Simulation summary

[LDA] ScBN2 [P3m1], (11-20) surface, 9.1 Å film: CBM depth below vacuum = 1.80 eV
[MS-B86bl] Cs3RbNa2As2(11-20) surface [P3m1], d_slab = 13.5 Å: CBM depth below vacuum = 1.89 eV
[HSEsol] TiVO4 [C2221], (110) surface, 9.2 Å film (remark: doubtful: the cells may differ in a second way, such as a distortion that only some of them made, so their differences needn't come from the stated change): CBM depth below vacuum = 4.31 eV
[HSE06] BaCuSF, film, in (100) orientation,, thickness ≈ 8 Å, Cl substituted for the outermost F: CBM depth below vacuum = 2.54 eV
[rev-vdW-DF2] Cs2RbGaF6(110) surface [Fm-3m], d_slab = 12.9 Å: CBM depth below vacuum = 2.09 eV
[r²SCAN] Co2Ge3O8(100) surface [C2/m], d_slab = 14.3 Å: CBM depth below vacuum = 3.87 eV
[HSE06] Rb2AgRhCl6, (10-10) film, about 12 Å thick (on the ordered crystal's own axes), with K for the outermost Rb: CBM depth below vacuum = 3.16 eV
[HSE06+D3(BJ)] SnTeS4 [Pmn21], sheet, 2 layers: CBM depth below vacuum = 4.91 eV
[HSE06] LiVSi2O6 clinopyroxene(001) surface [C2/c], d_slab = 4.9 Å: CBM depth below vacuum = 3.89 eV
[r²SCAN] HfMoO4(110) surface [I41/amd], d_slab = 3.5 Å: CBM depth below vacuum = 2.78 eV
[LDA] Cu2InAlS2Se2(100) surface [C2], d_slab = 5.5 Å: CBM depth below vacuum = 3.69 eV
[PBEsol+D3(BJ)] α-CuAlBr4 [P-42c], (101) surface, 15.0 Å film: CBM depth below vacuum = 2.96 eV
[r²SCAN] YSeO3F(001) surface [P21/c], d_slab = 3.5 Å: CBM depth below vacuum = 2.54 eV
[HISS] Cd2HgTe3(100) surface [Pmn21], d_slab = 4.6 Å: CBM depth below vacuum = 3.26 eV
[HISS+SOC] Cd5S4Se [I-4], (100) surface, 13.9 Å film: CBM depth below vacuum = 4.63 eV
[HSE06] Sc2Te3(10-11) surface [R-3c], d_slab = 8.9 Å: CBM depth below vacuum = 4.09 eV